DFT results

ordered YNi4Sn0.5Ge0.5 in Immm was studied in r²SCAN, where its mean bond length at the Ge site for 8-fold coordination equals 2.450 angstrom.
Co6Zn3SiGe2 in Cmmm was studied in r²SCAN, where its mean bond length at the Ge site for 8-fold coordination equals 2.393 angstrom.